formula	system	theory	remark	core-level Ti 2p3/2 binding-energy shift (relative to the substrate's own line) [eV]	initial-state part of the Ti 2p3/2 shift (relative to the substrate's own line) [eV]	final-state (screening) part of the Ti 2p3/2 shift (relative to the substrate's own line) [eV]
hydroxylated anatase TiO2 (001) facet with 4.7 singly coordinated OH groups per nm²	surface Ti atom (bonded to 4 O, and to O of the adsorbate; 1.6 Å below the adsorbate-free surface's top heavy atom) beside intact adsorbed butanal, surface coverage 0.78 nm⁻²	r2SCAN ΔSCF on r2SCAN+rVV10 geometries	the real surface's full reconstruction is left out; at best metastable, as a reacted form is lower; a bond of the surface opens; less sure for a transition metal in a compound	-0.35	-0.61	0.26